Simulation summary

Compound  Space group  Functional  Result
In5Pd4Ce2  P21/m  r²SCAN  average Bader volume of Ce 21.7 Å3; average Bader volume of Pd 21.4 Å3; average Bader volume of In 21.0 Å3
PaI2Br  Imm2  r²SCAN+rVV10  average Bader volume of Pa 24.6 Å3; average Bader volume of I 44.5 Å3; average Bader volume of Br 36.3 Å3
Tl3Y3USe8  R-3m  r²SCAN+rVV10  average Bader volume of Tl 31.6 Å3; average Bader volume of Y 15.3 Å3; average Bader volume of U 20.7 Å3; average Bader volume of Se 35.8 Å3
Pt9CoZr2  P4/mmm  r²SCAN  average Bader volume of Zr 11.3 Å3; average Bader volume of Co 10.2 Å3; average Bader volume of Pt 17.3 Å3
RuHgKCl6  P312  r²SCAN+rVV10  average Bader volume of K 21.4 Å3; average Bader volume of Hg 20.8 Å3; average Bader volume of Ru 13.2 Å3; average Bader volume of Cl 30.7 Å3
Ba3Np2O4N3  P-1  r²SCAN  average Bader volume of Ba 24.8 Å3; average Bader volume of Np 14.9 Å3; average Bader volume of O 15.4 Å3; average Bader volume of N 14.7 Å3
AuCs2O2  I4/mmm  r²SCAN+rVV10  average Bader volume of Cs 34.8 Å3; average Bader volume of Au 30.6 Å3; average Bader volume of O 16.5 Å3
CoPt5  Cmmm  r²SCAN  average Bader volume of Co 9.7 Å3; average Bader volume of Pt 15.8 Å3
Ce5Sb3  P63/mcm  r²SCAN+rVV10  average Bader volume of Ce 26.3 Å3; average Bader volume of Sb 37.7 Å3
VRuSe4  P1  r²SCAN+rVV10  average Bader volume of Ru 14.3 Å3; average Bader volume of V 9.2 Å3; average Bader volume of Se 24.3 Å3
AgIrSr3  C2/m  r²SCAN  average Bader volume of Sr 28.2 Å3; average Bader volume of Ir 38.4 Å3; average Bader volume of Ag 50.9 Å3
AlMn6Ge  P4/mmm  r²SCAN  average Bader volume of Mn 13.0 Å3; average Bader volume of Al 10.1 Å3; average Bader volume of Ge 16.6 Å3
Zn2Au2CeLa2Si4  Immm  r²SCAN  average Bader volume of La 21.9 Å3; average Bader volume of Ce 21.2 Å3; average Bader volume of Au 26.7 Å3; average Bader volume of Zn 15.6 Å3; average Bader volume of Si 20.1 Å3
AgBa6P  P-31c  r²SCAN  average Bader volume of Ba 52.3 Å3; average Bader volume of Ag 63.8 Å3; average Bader volume of P 45.8 Å3
AgCe3K4S8  R-3m  r²SCAN+rVV10  average Bader volume of K 20.9 Å3; average Bader volume of Ag 20.6 Å3; average Bader volume of Ce 19.1 Å3; average Bader volume of S 32.4 Å3
ordered Ba2.5Ca0.5Ga2  C2/m  r²SCAN  average Bader volume of Ba 42.9 Å3; average Bader volume of Ca 17.5 Å3; average Bader volume of Ga 40.4 Å3